Computed values

eringaite (Sc2Ca3Si3O12) was studied in r²SCAN, where its net spin moment equals 0.00 Bohr magnetons per atom.

ScPtP (P-62m) was studied in r²SCAN, where its G equals 57 GPa and its Young modulus equals 151 GPa.